First-principles data

With rev-vdW-DF2//r2SCAN+rVV10, we obtain for tetrakis(dimethylamido)hafnium adsorbed on a full inhibitor layer of benzotriazole (bound by benzotriazole + OH* → C6H4N3* + H2O; 4.2 per nm²) on amorphous HfO2 with 6.7 OH per nm² (1.19 nm² cell) (remark: not checked against measurements; one patch of a glass that a learned potential made) a ΔE_ads for the molecularly adsorbed state (negative = stable) of -0.72 eV.

With optB88-vdW//r2SCAN+rVV10, we obtain for tricarbonyl(trimethylenemethane)ruthenium adsorbed on a full inhibitor layer of CF3C2H4SH (bound by CF3C2H4SH → C3H4SF3* + ½ H2; 5.6 per nm²), less one molecule per cell, on clean TiN(100) (simulation cell cross-section 1.78 nm²) (remark: not checked against measurements; its electronic state is in doubt) a ΔE_ads for the molecularly adsorbed state (negative = stable) of -0.78 eV.

Calculations on MoCl5 adsorbed on a full inhibitor layer of butanethiol (bound by BuSH → C4H9S* + ½ H2; 5.3 per nm²), less one molecule per cell, on tungsten (110) surface with an ordered (2×1) oxygen adlayer in three-fold hollows at half-monolayer coverage (simulation cell cross-section 1.70 nm²) with optB88-vdW//r2SCAN+rVV10 (remark: not checked against measurements; the adsorbed precursor is ionized, so this holds only at about one per cell; the reference layer relaxed to a lower form) yield a ΔE_ads for the molecularly adsorbed state (negative = stable) of -1.70 eV.

Calculations on (1-ethyl-1,4-cyclohexadiene)(ethylbenzene)ruthenium adsorbed on a full inhibitor layer of pyridine (bound by pyridine → C5H4N* + ½ H2; 4.7 per nm²) on Cu(111) (clean surface) (simulation cell cross-section 1.48 nm²) with optB88-vdW//r2SCAN+rVV10 (remark: not checked against measurements) yield a ΔE_ads for the molecularly adsorbed state (negative = stable) of -0.91 eV.

Calculations on HfCl4 adsorbed on a full inhibitor layer of (dimethylamino)trimethylsilane (bound by SiMe3(NMe2) → SiC5H14N* + ½ H2; 2.2 per nm²), less one molecule per cell, on Ru(10-10) (clean surface) (simulation cell cross-section 0.92 nm²) with r2SCAN+rVV10 (remark: not checked against measurements; r2SCAN+rVV10's magnetism here may be an artefact) yield a ΔE_ads for the molecularly adsorbed state (negative = stable) of -3.61 eV.

Calculations on MoO2Cl2 adsorbed on a full inhibitor layer of phenol (bound by phenol + OH* → C6H5O* + H2O; 4.1 per nm²) on amorphous SiO2 with 4.1 OH per nm² (1.45 nm² cell) with rev-vdW-DF2//r2SCAN+rVV10 (remark: not checked against measurements; one patch of a glass that a learned potential made; the slab has a lower form) yield a ΔE_ads for the molecularly adsorbed state (negative = stable) of -0.39 eV.